Simulation summary

| Crystal | Method | Remark | Result |
|---|---|---|---|
| Pnma P2O5(100) on P63mc CdS(11-20) | r2SCAN+rVV10 with HSE06 band edges | - | valence band step from CdS to P2O5 -4.40 eV; conduction band step from CdS to P2O5 1.02 eV |
| monoclinic ZnV2O6(001)/rhombohedral SrCN2(01-12) heterostructure | r2SCAN+rVV10 with HSE06 band edges | - | valence band step from SrCN2 to ZnV2O6 -0.876 eV; conduction band step from SrCN2 to ZnV2O6 -1.70 eV |
| cubic GaSb(110)/cubic Li2Se(110) heterostructure | r2SCAN+rVV10 with HSE06 band edges | - | valence band step from Li2Se to GaSb 2.41 eV; conduction band step from Li2Se to GaSb -0.656 eV |
| cubic RbI(100)/cubic RbF(100) heterostructure | r2SCAN+rVV10 with HSE06 band edges | - | valence band step from RbF to RbI 2.03 eV; conduction band step from RbF to RbI -1.11 eV |
| cubic GaP(110)/tetragonal BaTiO3(100) heterostructure | r2SCAN+rVV10 with HSE06 band edges | - | valence band step from BaTiO3 to GaP 2.14 eV; conduction band step from BaTiO3 to GaP 1.07 eV |
| P63/mmc MoSe2(0001) on F-43m GaN(110), fit 3 | r2SCAN+rVV10 with HSE06 band edges | - | valence band step from GaN to MoSe2 1.02 eV; conduction band step from GaN to MoSe2 -0.578 eV |
| P21/c As2Se3(010) on I4/m Ba2CaWO6(112) | r2SCAN+rVV10 with HSE06 band edges | - | valence band step from Ba2CaWO6 to As2Se3 2.28 eV; conduction band step from Ba2CaWO6 to As2Se3 0.00460 eV |
| orthorhombic FeP2(101)/cubic Si(100) heterostructure | r2SCAN+rVV10 with HSE06 band edges | - | valence band step from Si to FeP2 -0.522 eV; conduction band step from Si to FeP2 -0.0236 eV |
| cubic CsHgF3(100)/cubic Ge(100) heterostructure | r2SCAN+rVV10 with HSE06 band edges | - | valence band step from Ge to CsHgF3 -2.54 eV; conduction band step from Ge to CsHgF3 -0.880 eV |
| tetragonal InGaSb2(100) [zincblende (110)]/rhombohedral CaCN2(01-12) heterostructure | r2SCAN+rVV10 with HSE06 band edges | - | valence band step from CaCN2 to InGaSb2 1.88 eV; conduction band step from CaCN2 to InGaSb2 -2.86 eV |
| P-3m1 La2O2S(0001) on P-3m1 La2O3(0001) | r2SCAN+rVV10 with HSE06 band edges | - | valence band step from La2O3 to La2O2S 0.758 eV; conduction band step from La2O3 to La2O2S -0.433 eV |
| P-3m1 BaMg2Bi2(0001) on P63/mmc MoTe2(0001) | r2SCAN+rVV10 with HSE06 band edges | - | valence band step from MoTe2 to BaMg2Bi2 1.46 eV; conduction band step from MoTe2 to BaMg2Bi2 0.819 eV |
| cubic ZnSe(110)/cubic K2O(111) heterostructure | r2SCAN+rVV10 with HSE06 band edges | - | valence band step from K2O to ZnSe -2.08 eV; conduction band step from K2O to ZnSe -2.95 eV |
| trigonal MgCl2(0001)/trigonal CaMg2Sb2(0001) heterostructure | r2SCAN+rVV10 with HSE06 band edges | - | valence band step from CaMg2Sb2 to MgCl2 -5.55 eV; conduction band step from CaMg2Sb2 to MgCl2 0.278 eV |
| P21 HfZrO4(10-2) [ferroelectric hafnia (210)] on P2/c YTaO4(001) | r2SCAN+rVV10 with HSE06 band edges | - | valence band step from YTaO4 to HfZrO4 1.16 eV; conduction band step from YTaO4 to HfZrO4 1.25 eV |
| scheelite-type HfGeO4(001)/wurtz-stannite AgCd2GaS4(100) heterostructure | r2SCAN+rVV10 with HSE06 band edges | - | valence band step from AgCd2GaS4 to HfGeO4 -2.32 eV; conduction band step from AgCd2GaS4 to HfGeO4 1.69 eV |
| cubic SrO(100)/monoclinic Sc2Si2O7(110) heterostructure | r2SCAN+rVV10 with HSE06 band edges | - | valence band step from Sc2Si2O7 to SrO 0.429 eV; conduction band step from Sc2Si2O7 to SrO -1.18 eV |
| rhombohedral NaScO2(10-14)/cubic Rb2O(110) heterostructure | r2SCAN+rVV10 with HSE06 band edges | - | valence band step from Rb2O to NaScO2 -0.431 eV; conduction band step from Rb2O to NaScO2 2.61 eV |
| SiO2(100) (I-42d)/rhombohedral Al2O3(01-12) heterostructure, coincidence cell 2 | r2SCAN+rVV10 with HSE06 band edges | - | valence band step from Al2O3 to SiO2 -0.849 eV; conduction band step from Al2O3 to SiO2 -1.22 eV |
| Pmc21 AlInN2(100) [wurtzite (11-20)] on R-3m LiCoO2(10-14) | r2SCAN+rVV10 with HSE06 band edges | - | valence band step from LiCoO2 to AlInN2 0.601 eV; conduction band step from LiCoO2 to AlInN2 -1.14 eV |
| rhombohedral KErTe2(10-14)/TiO2(100) (P4_2/mnm) heterostructure | r2SCAN+rVV10 with HSE06 band edges | 4f levels left out | valence band step from TiO2 to KErTe2 3.25 eV; conduction band step from TiO2 to KErTe2 1.52 eV |
| rhombohedral RbSmO2(10-14)/cubic Si(110) heterostructure | r2SCAN+rVV10 with HSE06 band edges | 4f levels left out | valence band step from Si to RbSmO2 -2.54 eV; conduction band step from Si to RbSmO2 1.23 eV |
| Pa-3 FeS2(100) on Pm-3m SrTiO3(100) | r2SCAN+rVV10 with HSE06 band edges | - | valence band step from SrTiO3 to FeS2 0.0901 eV; conduction band step from SrTiO3 to FeS2 -1.01 eV |
| α-CdP2(100)/cubic GaAs(110) heterostructure | r2SCAN+rVV10 with HSE06 band edges | - | valence band step from GaAs to CdP2 -0.625 eV; conduction band step from GaAs to CdP2 0.187 eV |